Simulation summary

* BN (Fmm2), +0.75% biaxial strain in the (010) plane: GFN1-xTB (tight binding) strain energy E_s 3.419 meV/atom, mean biaxial stress (tension positive) 7.720 GPa
* Fe5Co4Pd (P4/mmm), -1% biaxial strain in the (001) plane: CHGNet 0.3.0 (machine-learned potential) strain energy E_s 0.278 meV/atom, mean biaxial stress (tension positive) -0.394 GPa
* tetragonal BiCl6Cs2In (#123), +4.5% shear strain between [110] and [001]: PBEsol strain energy E_s 0.624 meV/atom, τ_shear 0.150 GPa
* δ-MoN (#186), +2.25% biaxial strain in the (0001) plane, other dimensions held: SevenNet-l3i5 (machine-learned potential) strain energy E_s 20.15 meV/atom, mean biaxial stress (tension positive) 13.46 GPa
* monoclinic CdMgO3Zn (#8), +1.5% biaxial strain in the (001) plane, other dimensions held: MACE-MPA-0 (machine-learned potential) strain energy E_s 4.125 meV/atom, mean biaxial stress (tension positive) 3.113 GPa
* tetragonal C3Si (#115), +3% biaxial strain in the (001) plane: Tersoff (force field) strain energy E_s 126.7 meV/atom, mean biaxial stress (tension positive) 47.03 GPa
* Ti2PdZn (P4/mmm), -1% biaxial strain in the (001) plane: MACE-MPA-0 (machine-learned potential) strain energy E_s 1.050 meV/atom, mean biaxial stress (tension positive) -1.055 GPa
* A15 V3Pb (Pm-3n), +1.6% uniaxial strain along [111], other dimensions held: SevenNet-0 (machine-learned potential) strain energy E_s 2.120 meV/atom, σ (uniaxial, tension positive) 2.631 GPa
* trigonal As6BGa5 (#156), -1.5% biaxial strain in the (10-10) plane: PBEsol (remark: doubtful) strain energy E_s 4.715 meV/atom
* tetragonal BaO6SrZr2 (#123), -1% biaxial strain in the (001) plane: rigid-ion Morse (force field) strain energy E_s 4.117 meV/atom, mean biaxial stress (tension positive) -4.652 GPa
* β-Fe2O5P, +1% uniaxial strain along [110], other dimensions held: PET-OMat-S (machine-learned potential) strain energy E_s 0.891 meV/atom, σ (uniaxial, tension positive) 2.466 GPa
* HfZrTi2O8 (C2/m), +1% biaxial strain in the (100) plane, other dimensions held: SevenNet-0+D3(BJ) (machine-learned potential) strain energy E_s 3.554 meV/atom, mean biaxial stress (tension positive) 4.777 GPa
* GaAl2As3 (P3m1), +2.4% biaxial strain in the (0001) plane: r²SCAN strain energy E_s 13.41 meV/atom, mean biaxial stress (tension positive) 3.795 GPa
* monoclinic CdPb3Se4 (#12), +1.5% biaxial strain in the (100) plane: PBE strain energy E_s 2.722 meV/atom, mean biaxial stress (tension positive) 1.000 GPa
* trigonal SSe2TeZn4 (#156), +2% biaxial strain in the (0001) plane: Stillinger-Weber (force field) strain energy E_s 10.14 meV/atom, mean biaxial stress (tension positive) 3.302 GPa
* HfGeO4 (Cmmm), -0.8% biaxial strain in the (010) plane: PBEsol strain energy E_s 3.276 meV/atom, mean biaxial stress (tension positive) -5.615 GPa
* monoclinic HORb (#11), -0.8% biaxial strain in the (001) plane: PET-OMAD-S (machine-learned potential) strain energy E_s 0.370 meV/atom, mean biaxial stress (tension positive) -0.449 GPa
* AlBP2 (P3m1), +2% biaxial strain in the (0001) plane: PET-OMat-S (machine-learned potential) strain energy E_s 8.252 meV/atom, mean biaxial stress (tension positive) 3.975 GPa
* HfNb5N6 (C2/m), -2.4% uniaxial strain along [100]: MACE-MPA-0 (machine-learned potential) strain energy E_s 4.371 meV/atom, σ (uniaxial, tension positive) -5.224 GPa
* monoclinic MgO2Zn (#8), +4.5% uniaxial strain along [001], other dimensions held: rigid-ion Morse (force field) strain energy E_s 13.17 meV/atom, σ (uniaxial, tension positive) 7.776 GPa
* orthorhombic Fe7Pd (#65), -1% uniaxial strain along [100]: CHGNet 0.3.0 (machine-learned potential) strain energy E_s 0.160 meV/atom, σ (uniaxial, tension positive) -0.290 GPa
* Pt3NiSi4 (Pmc21), +0.75% biaxial strain in the (001) plane: PBE (remark: doubtful) strain energy E_s 1.409 meV/atom
* B1 BaSe, +0.75% biaxial strain in the (001) plane: PBEsol strain energy E_s 1.206 meV/atom, mean biaxial stress (tension positive) 0.732 GPa
* GeSi5C5Sn (R3), +2% biaxial strain in the (0001) plane: MS2 strain energy E_s 13.96 meV/atom, mean biaxial stress (tension positive) 8.817 GPa
* Ti3Ta5C4 (P3m1), -0.5% uniaxial strain along [0001]: PBE strain energy E_s 0.350 meV/atom, σ (uniaxial, tension positive) -1.817 GPa
* monoclinic Ge2O8SiSn (#5), -3% biaxial strain in the (100) plane: PBEsol strain energy E_s 4.061 meV/atom, mean biaxial stress (tension positive) -1.157 GPa
* rhombohedral CuGaSTe (#160), -2% uniaxial strain along [0001]: PBEsol strain energy E_s 3.130 meV/atom, σ (uniaxial, tension positive) -2.218 GPa
* hexagonal CCaNa4S (#187), +3% shear strain between [11-20] and [0001]: PBEsol strain energy E_s 0.542 meV/atom, τ_shear 0.269 GPa
* orthorhombic In2N3Y (#71), +1.6% biaxial strain in the (001) plane: PET-OMat-S (machine-learned potential) strain energy E_s 7.160 meV/atom, mean biaxial stress (tension positive) 5.018 GPa
* TiO2(B) (C2/m), -1.5% biaxial strain in the (001) plane: Buckingham (force field) strain energy E_s 6.734 meV/atom, mean biaxial stress (tension positive) -6.206 GPa
* monoclinic GeN2OSi (#9), +0.5% biaxial strain in the (100) plane: PBE strain energy E_s 0.376 meV/atom, mean biaxial stress (tension positive) 1.152 GPa
* rhombohedral AlGa3O6 (#146), +2% biaxial strain in the (0001) plane: GFN1-xTB (tight binding) strain energy E_s 7.459 meV/atom, mean biaxial stress (tension positive) 5.645 GPa